Crystal  Symmetry  System  Method  Calculated band gap [eV]  lab value
Ga3 V2  P-1  -  v2-sregTM  0.0  -
Ga1 Mn2 Mo1(110)  Fm-3m  6.2 Å film  DFT-PBEsol  0.0  -
ZrS  P4/nmm  (100) surface, 16.1 Å film  DFT (r2SCAN)  0.0  bulk ZrS (NaCl type, Fm-3m): band gap 0 eV (a metal, no gap)
Pd2ZnIn2  -  (100) film, about 10 Å thick (on the ordered crystal's own axes), with Tl for the outermost In  HISS+SOC  0.0  -
RhCo  -  (110) film, about 9 Å thick ({100} on the underlying cubic axes), with Al for the outermost Co  HISS  0.0  -
Al6 As1 Sb5(100)  C2  12.9 Å film  hybrid DFT (HSE06)  1.3  -
Rh1 Ru5 Ta6  C2/m  -  DFT (r2SCAN)  0.0  -
H1 O1 S1 Y1(010)  P2_1/m  7.7 Å film  SCAN+rVV10  3.3  -
Cs1 Sb2 Tl1 Zn2  P-3m1  -  hybrid DFT (HSE06)  0.9  -
Rh4 Sc2 Sn1 Zn1(10-10)  R-3m  5.1 Å film  hybrid DFT (HSE06)  0.0  -
In1 Sn3  -  (0001)-oriented film, about 11 Å thick, with Al for the outermost In  HSE12s+SOC  0.0  -
Se  -  (001) film, about 11 Å thick, with S for the outermost Se  DFT (LDA)  0.0  -
ordered Pb2SnTe1.5Se1.5  C2/m  -  HSE12  0.6  -
W2RuNi  -  (100) film, about 8 Å thick ({110} on the underlying tetragonal axes)  DFT (r2SCAN)  0.0  -
Mg3Y3Ir2Au  P-62m  (10-10) surface, 19.1 Å film  hybrid DFT (HSE06)  0.0  -
Na5PO4Te  P4/nmm  -  TASK  5.4  -